Within r²SCAN+rVV10, Rb3CeSc2S6 in #12 is found to have a S 3p electron count per atom (filled states) of 4.9 and a barycentre of the filled part of the S 3p band referenced to the valence band edge E_v of -3.41 eV.